1. cubic lanthana, phosphorus substituting for lanthanum, on the 8a site with 6 O neighbours at a mean 2.45 Å: r2SCAN meta-GGA distance from the P atom to its nearest neighbour, O (charge +2) 1.54 Å, displacement of the P atom from the lattice site (charge +2) 0.77 Å, distance from the P atom to its nearest neighbour, O (charge 0) 1.64 Å, displacement of the P atom from the lattice site (charge 0) 0.71 Å
2. F_Se point defect in unsupported puckered 2D SnSe: dielectric-dependent range-separated hybrid r²SCAN (remark: the defect holds the carrier little better than the perfect sheet does; an unsure charge correction; a charge is only barely stable; such values missed their lab check) transition level above valence band (-1/-2) 1.91 eV, transition level below conduction band (-1/-2) 0.28 eV, transition level relative to the vacuum level (-1/-2) -3.17 eV